## B4SbP3 (P-43m)
PET-OMAD-S+D3(BJ) (machine-learned potential) results
enthalpy of mixing ΔH_mix from the F-43m end members BSb and BP: 97.07 meV atom⁻¹